Crystal & Symmetry & System & Method & Remark & Energy relative to the I-4m2 structure [meV/atom] \\
\hline
SnGe & P6$_{3}$mc & - & DFT-PBEsol & - & -57.36 \\
SiGe & P63/mmc & - & DFT-PBE & doubtful: it includes the strain energy of another functional's geometry & 330.3 \\
GeSb2Se4 & R-3m & - & rev-vdW-DF2 & - & 109.8 \\
α-quartz SiO$_{2}$ & P3$_{2}$21 & - & MACE-MPA-0 (machine-learned potential) & - & -18.87 \\
TiVO$_{4}$ & I$\bar{4}$m2 & relaxed from F$_{222}$ & WC & doubtful: it includes the strain energy of another functional's geometry & -0.01 \\
SiIn & Fm-3m & - & DFT-PBE & doubtful: it includes the strain energy of another functional's geometry & 1.28 \\
zinc-blende SiSn & - & - & optB88-vdW & - & -231.9 \\
HfVO4 & I-4m2 & started as Imm2 & MACE-MPA-0 (machine-learned potential) & - & 0.00 \\
SnSi$_{2}$ & Fm$\bar{3}$m & - & PET-OMat-S (machine-learned potential) & - & 594.2 \\
SiGa & F$\bar{4}$3m & - & PW91 & doubtful: it includes the strain energy of another functional's geometry & 11.72 \\
PbGa & Pm$\bar{3}$m & - & DFT-PBE & doubtful & -95.20 \\
wurtzite AlSb & P63mc & - & DFT-PBE & doubtful: it includes the strain energy of another functional's geometry & -245.2 \\
GeSb$_{2}$Te$_{4}$ & R$\bar{3}$m & - & MACE-MPA-0 (machine-learned potential) & doubtful: it includes the strain energy of another functional's geometry & 24.92 \\
SiPb & P6$_{3}$mc & - & LDA (VWN) & doubtful: it includes the strain energy of another functional's geometry & -32.30 \\
α-quartz GeO$_{2}$ & P3$_{2}$21 & - & MACE-MPA-0 (machine-learned potential) & - & 0.29 \\